triclinic C23H28NO3P [P1] by r2SCAN+rVV10 => EFG V_zz (P) -6.58 ×10²¹ V/m², asymmetry parameter η of the P EFG tensor 0.23, EFG V_zz (N) -10.5 ×10²¹ V/m², asymmetry parameter η of the N EFG tensor 0.24, magnitude of C_Q(N) 5.18 MHz, N NQR frequency ν_NQR (highest line) 4.20 MHz
cubic Cd4Al6PoO12 [I-43m] by DFT-r2SCAN => EFG V_zz (Cd) 0.78 ×10²¹ V/m², asymmetry parameter η of the Cd EFG tensor 0.00, EFG V_zz (Al) 0.61 ×10²¹ V/m², asymmetry parameter η of the Al EFG tensor 0.00, magnitude of C_Q(Al) 2.16 MHz, Al NQR frequency ν_NQR (highest line) 0.647 MHz
tetragonal Ba2Ag2In [P4/mbm] by DFT-r2SCAN => EFG V_zz (In) 4.69 ×10²¹ V/m², asymmetry parameter η of the In EFG tensor 0.00, magnitude of C_Q(In) 87.5 MHz, In NQR frequency ν_NQR (highest line) 14.6 MHz
orthorhombic BaAu2Al [Pnma] by DFT-r2SCAN => EFG V_zz (Ba) -5.23 ×10²¹ V/m², asymmetry parameter η of the Ba EFG tensor 0.11, magnitude of C_Q(Ba) 29.8 MHz, Ba NQR frequency ν_NQR (highest line) 15.0 MHz, EFG V_zz (Al) 1.19 ×10²¹ V/m², asymmetry parameter η of the Al EFG tensor 0.71
orthorhombic CuCd(AsO4)(OH) [Pnma] by r2SCAN+U => EFG V_zz (H) 3.03 ×10²¹ V/m², asymmetry parameter η of the H EFG tensor 0.02, magnitude of C_Q(H) 0.209 MHz, H NQR frequency ν_NQR (highest line) 0.158 MHz, EFG V_zz (As) 5.52 ×10²¹ V/m², asymmetry parameter η of the As EFG tensor 0.09
tetragonal Sr10FeRu4O20 [I4/m] by r2SCAN+U => EFG V_zz (Fe) -3.26 ×10²¹ V/m², asymmetry parameter η of the Fe EFG tensor 0.00, EFG V_zz (Ru) 3.86 ×10²¹ V/m², asymmetry parameter η of the Ru EFG tensor 0.59, magnitude of C_Q(Ru) 42.9 MHz, Ru NQR frequency ν_NQR (highest line) 12.1 MHz
Ba2TaO3N [Cmcm] by DFT-r2SCAN => EFG V_zz (Ba) -5.36 ×10²¹ V/m², asymmetry parameter η of the Ba EFG tensor 0.01, magnitude of C_Q(Ba) 30.6 MHz, Ba NQR frequency ν_NQR (highest line) 15.3 MHz, EFG V_zz (Ta) 3.40 ×10²¹ V/m², asymmetry parameter η of the Ta EFG tensor 0.97
trigonal TlAgCeCl6 [P-31c] by r2SCAN+rVV10 => EFG V_zz (Tl) -1.70 ×10²¹ V/m², asymmetry parameter η of the Tl EFG tensor 0.00, EFG V_zz (Ag) 0.77 ×10²¹ V/m², asymmetry parameter η of the Ag EFG tensor 0.00, EFG V_zz (Cl) -4.59 ×10²¹ V/m², asymmetry parameter η of the Cl EFG tensor 0.44
hexagonal Nb6NiAs2 [P-62m] by DFT-r2SCAN => EFG V_zz (Ni) -2.80 ×10²¹ V/m², asymmetry parameter η of the Ni EFG tensor 0.00, magnitude of C_Q(Ni) 11.0 MHz, Ni NQR frequency ν_NQR (highest line) 5.49 MHz, EFG V_zz (As) 1.54 ×10²¹ V/m², asymmetry parameter η of the As EFG tensor 0.00
triclinic C14H19N [P-1] by r2SCAN+rVV10 => EFG V_zz (N) -10.7 ×10²¹ V/m², asymmetry parameter η of the N EFG tensor 0.18, magnitude of C_Q(N) 5.29 MHz, N NQR frequency ν_NQR (highest line) 4.21 MHz
tetragonal BaAg2Se2 [I41/amd] by r2SCAN+rVV10 => EFG V_zz (Ag) -18.9 ×10²¹ V/m², asymmetry parameter η of the Ag EFG tensor 0.15, EFG V_zz (Ba) 3.43 ×10²¹ V/m², asymmetry parameter η of the Ba EFG tensor 0.00, magnitude of C_Q(Ba) 19.5 MHz, Ba NQR frequency ν_NQR (highest line) 9.77 MHz
C26H46Si2 [P-1] by r2SCAN+rVV10 => EFG V_zz (Si) 2.47 ×10²¹ V/m², asymmetry parameter η of the Si EFG tensor 0.11
monoclinic Ca2Pd2Ga3 [C2/m] by DFT-r2SCAN => EFG V_zz (Ca) -3.04 ×10²¹ V/m², asymmetry parameter η of the Ca EFG tensor 0.49, magnitude of C_Q(Ca) 3.00 MHz, Ca NQR frequency ν_NQR (highest line) 0.626 MHz, EFG V_zz (Pd) 9.01 ×10²¹ V/m², asymmetry parameter η of the Pd EFG tensor 0.59
monoclinic Pd6Cu2Zn [C2/m] by DFT-r2SCAN => EFG V_zz (Cu) -0.68 ×10²¹ V/m², asymmetry parameter η of the Cu EFG tensor 0.29, magnitude of C_Q(Cu) 3.59 MHz, Cu NQR frequency ν_NQR (highest line) 1.82 MHz, EFG V_zz (Zn) -1.96 ×10²¹ V/m², asymmetry parameter η of the Zn EFG tensor 0.59
tetragonal Zr2V2SnSi [P4mm] by DFT-r2SCAN => EFG V_zz (V) 0.32 ×10²¹ V/m², asymmetry parameter η of the V EFG tensor 0.27, magnitude of C_Q(V) 0.403 MHz, V NQR frequency ν_NQR (highest line) 0.086 MHz, EFG V_zz (Sn) -0.42 ×10²¹ V/m², asymmetry parameter η of the Sn EFG tensor 0.00
RbKHI3 [Cmcm] by r2SCAN+rVV10 => EFG V_zz (Rb) 2.80 ×10²¹ V/m², asymmetry parameter η of the Rb EFG tensor 0.53, magnitude of C_Q(Rb) 9.04 MHz, Rb NQR frequency ν_NQR (highest line) 4.73 MHz, EFG V_zz (K) -2.26 ×10²¹ V/m², asymmetry parameter η of the K EFG tensor 0.06
SrScO(AsO4) [C2/c] by DFT-r2SCAN => EFG V_zz (Sr) 10.2 ×10²¹ V/m², asymmetry parameter η of the Sr EFG tensor 0.92, magnitude of C_Q(Sr) 75.2 MHz, Sr NQR frequency ν_NQR (highest line) 11.6 MHz, EFG V_zz (Sc) -13.0 ×10²¹ V/m², asymmetry parameter η of the Sc EFG tensor 0.12
monoclinic PbIn2ThTe4 [P2/m] by r2SCAN+rVV10 => EFG V_zz (Pb) 8.81 ×10²¹ V/m², asymmetry parameter η of the Pb EFG tensor 0.17, EFG V_zz (Th) -10.3 ×10²¹ V/m², asymmetry parameter η of the Th EFG tensor 0.51, magnitude of C_Q(Th) 778 MHz, Th NQR frequency ν_NQR (highest line) 223 MHz
Li2NpF8 [I4/mmm] by r2SCAN+U => EFG V_zz (Li) 0.014 ×10²¹ V/m², asymmetry parameter η of the Li EFG tensor 0.00, magnitude of C_Q(Li) 0.013 MHz, Li NQR frequency ν_NQR (highest line) 0.007 MHz, EFG V_zz (F) 9.35 ×10²¹ V/m², asymmetry parameter η of the F EFG tensor 0.07
monoclinic Ba4NiAu [C2/c] by DFT-r2SCAN => EFG V_zz (Ni) -5.86 ×10²¹ V/m², asymmetry parameter η of the Ni EFG tensor 0.56, magnitude of C_Q(Ni) 23.0 MHz, Ni NQR frequency ν_NQR (highest line) 12.1 MHz
monoclinic C11H11N3O [P21] by r2SCAN+rVV10 => EFG V_zz (O) -12.5 ×10²¹ V/m², asymmetry parameter η of the O EFG tensor 0.84, magnitude of C_Q(O) 7.71 MHz, O NQR frequency ν_NQR (highest line) 2.09 MHz
HfZrTi [P63/mmc] by DFT-r2SCAN => EFG V_zz (Hf) -4.35 ×10²¹ V/m², asymmetry parameter η of the Hf EFG tensor 0.00, magnitude of C_Q(Hf) 354 MHz, Hf NQR frequency ν_NQR (highest line) 75.9 MHz, EFG V_zz (Zr) -4.68 ×10²¹ V/m², asymmetry parameter η of the Zr EFG tensor 0.00
orthorhombic Sc4SnCBi [Cmcm] by DFT-r2SCAN => EFG V_zz (Sn) -4.89 ×10²¹ V/m², asymmetry parameter η of the Sn EFG tensor 0.02, EFG V_zz (C) 0.36 ×10²¹ V/m², asymmetry parameter η of the C EFG tensor 0.06, EFG V_zz (Bi) -11.3 ×10²¹ V/m², asymmetry parameter η of the Bi EFG tensor 0.11
orthorhombic LaLuS3 [Cmcm] by DFT-r2SCAN => EFG V_zz (La) -5.85 ×10²¹ V/m², asymmetry parameter η of the La EFG tensor 0.60, magnitude of C_Q(La) 29.1 MHz, La NQR frequency ν_NQR (highest line) 6.01 MHz, EFG V_zz (Lu) -8.57 ×10²¹ V/m², asymmetry parameter η of the Lu EFG tensor 0.51